DFT results

Formula & Symmetry & System & Theory & Result \\
\hline
Cs2TiCl6 (cesium hexachlorotitanate) & Fm-3m, #225 & - & TASK & conduction-band effective mass 3.75 m_0 \\
Mn2TlS2 & I4/mmm, #139 & - & DFT (LDA) & mean density of states in a window of roughly ±0.2 eV centred on E_F 0.855 states/eV per atom; spin polarization ratio near the Fermi energy -23.56 %; maximum spin magnetic moment on a single atom 0.481 μ_B \\
HfS2 & - & sheet, +2% uniaxial strain along a shortest lattice vector & HSEsol & valence band maximum below the vacuum level 7.03 eV \\
LiSbSe2 & Cm & - & DFT-PBE & volume 24.4 Å³ per atom \\
LiFeAs (lithium iron arsenide) & P4/nmm, #129 & - & LAK & magnetic moment per atom 0.92 Bohr magnetons per atom \\
Ge2SiC & P3m1, #156 & - & DFT-PBE & avg. Fermi velocity v_F 3.885 10⁵ m/s \\
Sc2InN3 & C2/m, #12 & C2/m order with 50% unlike pairs & PET-MAD-S 1.6 (machine-learned potential) & volume 11.8 Å³ per atom \\
W2MoSi6 & C222, #21 & - & DFT (LDA) & volume 13.2 Å³ per atom \\